First-principles data

According to SOGGA11, NiPt5As in P4/mmm has a net magnetic moment μ of 0.00 μB per atom. At the GGA-PBEsol level, Cu2CaSrF8 in I422 (at the lattice parameters of SrCaAg2F8) shows a net magnetic moment μ of 0.17 μB per atom. At the optB86b-vdW+U level, U3O8 in Cmmm (starting from the C222 structure) shows a net magnetic moment μ of 0.18 μB per atom. At the WC level, Ni7Mn in Cmmm (at the lattice parameters of MnPd7) shows a net magnetic moment μ of 1.07 μB per atom. At the OFR2 level, Fe9Se8 in Fm-3m (remark: doubtful) shows a net magnetic moment μ of 0.88 μB per atom. At the r2SCAN meta-GGA level, SmKO2 in R-3m (+1.5% strain applied along the [11-20] axis) shows a net magnetic moment μ of 1.25 μB per atom. According to GGA-PBEsol, In3NiMn2 in P4/mmm has a net magnetic moment μ of 1.01 μB per atom. At the PBEsol+SOC level, Mn6Zr2B in Fm-3m (all spins aligned parallel) shows a net magnetic moment μ of 1.20 μB per atom. At the r²SCAN+SOC level, Ba2RuPbS6 in P4/mmm (at 4 GPa) shows a net magnetic moment μ of 0.31 μB per atom. According to DFT-LDA, NpTe2 in P4/nmm has a net magnetic moment μ of 1.32 μB per atom. At the DFT-LDA level, TaRuCoGa in F-43m (+1% biaxial strain in the (111) plane) shows a net magnetic moment μ of 0.18 μB per atom. According to TPSS, ZnFe2Si in P4/mmm (+1.5% strain applied along the [001] axis) has a net magnetic moment μ of 0.36 μB per atom. According to r²SCAN+rVV10, trigonal Ga2FeS4 (AFM, alternating (10-10) planes) has a net magnetic moment μ of 0.00 μB per atom. At the LDA+SOC level, PuPd2Si2 in I4/mmm (+2.4% biaxial strain in the (110) plane) shows a net magnetic moment μ of 0.00 μB per atom. According to GGA-PBEsol, Co4NiGe2 in R-3m ((0001) biaxial strain, ε = -1.5%) has a net magnetic moment μ of 0.27 μB per atom. According to r²SCAN+rVV10, SrPdFeAl5 in Imm2 has a net magnetic moment μ of 0.28 μB per atom.